crystal, symmetry, system, method, remark, result
CrB-type YGe(100) surface, -, film 6.4 angstroms in thickness, r2SCAN, -, density of electronic states g(E) within roughly 0.2 eV on either side of the Fermi level 1.048 states/eV per atom
LaBiRu2O6, "R3, rhombohedral", -, r2SCAN+rVV10, -, density of electronic states g(E) within roughly 0.4 eV on either side of the Fermi level 0.725 states/eV per atom
SnS2, I4_1/amd, "rhenium dopant on a tin site, 1 in 8", PBEsol, -, substitutional energy 0.81 eV
KLaGeS4, "P21, monoclinic", "Ge_S^0 (site 4 of 4), 28-site supercell, all Δμ = 0 relative to the elemental phases", r2SCAN, -, defect formation enthalpy ΔHf 4.05 eV
CrTe2I, "C2/m, monoclinic", "2D form, layer number N = 1", rVV10, doubtful, CBM effective mass 0.98 mₑ
Pt5Ni7(001) surface, "C2/m, monoclinic", film 5.5 angstroms in thickness, PBEsol, -, magnetic moment 0.58 μB/atom
V4Pd(100) surface, "Fmmm, orthorhombic", film 7.7 angstroms in thickness, MEAM (force field), -, surface energy 2.46 J/m^2
Co3Ni2Si5(110) surface, "P4/mmm, tetragonal", film 7.9 angstroms in thickness, HSE06, -, E_vac − EF 4.84 eV
HgSe(100) surface, "Pmn21, orthorhombic", film 7.9 angstroms in thickness, HSE06, doubtful: a label or description may not fit the structure that was computed, conduction band minimum below the vacuum level 4.39 eV
YAl6, "P4/nbm, tetragonal", "Zr_Y, substituted fraction x = 1/4", WC, -, density of electronic states g(E) within roughly 0.4 eV on either side of the Fermi level 0.331 states/eV per atom
Rb2RhCo2S4(110) surface, "Fmmm, orthorhombic", film 4.9 angstroms in thickness, PBEsol, -, conduction band minimum below the vacuum level 2.88 eV
Mg2Zn4Se4TeS, "Cm, monoclinic", -, r2SCAN, -, CBM effective mass 0.17 mₑ
MgHfZn, -, "(100) film, about 8 Å thick", PBEsol, -, lattice parameter a 3.229 Å; cell parameter along the b axis 10.82 Å; mean nearest-neighbour (NN) spacing 2.804 Å; thickness between the outermost atoms 6.810 Å
CaLaAgSi3, "Fmmm, orthorhombic", "Si_i^0, 24-site supercell, all Δμ = 0 relative to the elemental phases", LDA, doubtful: it includes the strain energy of another functional's geometry, defect formation enthalpy ΔHf 1.50 eV
Ti3GaO(110) surface, "Cmcm, orthorhombic", film 8.9 angstroms in thickness, r2SCAN, -, density of electronic states g(E) within roughly 0.2 eV on either side of the Fermi level 0.913 states/eV per atom
LaHCl2, "R3m, rhombohedral", -, rVV10, -, lattice parameter a 4.071 Å; lattice parameter c 19.02 Å
HfZr2SSe5, "P3m1, trigonal", "Br_Se (site 3 of 5), substituted fraction x = 1/20", r2SCAN+D3(BJ), -, lattice parameter a 3.747 Å; lattice parameter c 18.42 Å; mean distance between the dopant and its 3 nearest neighbours 2.787 Å; ΔV_atom/V_atom -0.209 %
TiTaNbRh(110) surface, "P4mm, tetragonal", film 6.7 angstroms in thickness, mBEEF, -, E_vac − EF 4.27 eV
Sc3Rh4Ga, "R-3m, rhombohedral", "Pt_Rh (8-fold site), substituted fraction x = 1/16", MS1, doubtful: it includes the strain energy of another functional's geometry, substitutional energy -0.04 eV
Ti4Ag3(110) surface, "I4/mmm, tetragonal", film 6.1 angstroms in thickness, PBEsol, -, density of electronic states g(E) within roughly 0.2 eV on either side of the Fermi level 1.495 states/eV per atom
CaAuBi, "Cmc21, orthorhombic", -, optB88-vdW, "doubtful: the average over energy may be far from the value at the Fermi level itself, and can even change the other way", density of electronic states g(E) within roughly 0.4 eV on either side of the Fermi level 0.231 states/eV per atom
RbK2BiI6, R3, "Cs substituting for K (site 1 of 2), 1 in 8", HSE06, -, calculated largest energy gap near the Fermi level 3.781 eV; calculated electronic gap between occupied and empty levels 3.781 eV
HfSn2S3Se3, "R3, rhombohedral", "O_i^0, 36 atoms per supercell", HSE06+D3(BJ), -, calculated largest energy gap near the Fermi level 1.129 eV; calculated electronic gap between occupied and empty levels 1.129 eV
HT-TiPtGe(010) surface, -, film 5.8 angstroms in thickness, r2SCAN, -, surface energy 2.05 J/m^2
KNaMg2P2, P4mm, "neutral Mg vacancy, 24-atom cell", LDA, doubtful, net spin magnetization integrated over the cell 0.220 μ_B; maximum local spin moment 0.032 μ_B
Zr3ZnIn2, P4/mmm, -, PBEsol, -, density of electronic states g(E) within roughly 0.4 eV on either side of the Fermi level 0.773 states/eV per atom
Y2IrSi2(010) surface, "C2/m, monoclinic", film 6.3 angstroms in thickness, r2SCAN, -, surface energy 1.81 J/m^2
CaSiN2, "I-42d, tetragonal", "V_Ca^0, 64 atoms per supercell", r2SCAN, -, average displacement of first-nearest-neighbor atoms away from the defect site 0.132 Å; maximum change in position of a host atom 0.538 Å
Mn2CoAl(110) surface, "P4mm, tetragonal", film 4.0 angstroms in thickness, PBEsol+SOC, -, calculated bandgap energy 0.00 eV
HfIrSn(110) surface, "F-43m, cubic", film 11.1 angstroms in thickness, r2SCAN+SOC, doubtful: it includes the strain energy of another functional's geometry, surface energy 1.70 J/m^2
Hf2Co2In, -, "(100) slab, about 7 Å thick, orientation given in the ordered crystal's axes, with iridium in place of the outermost cobalt", HSEsol, -, calculated bandgap energy 0.00 eV
RbK2P, Fm-3m, "As substituting for P, 1 in 8", r2SCAN+D3(BJ), -, calculated largest energy gap near the Fermi level 1.631 eV; calculated electronic gap between occupied and empty levels 1.631 eV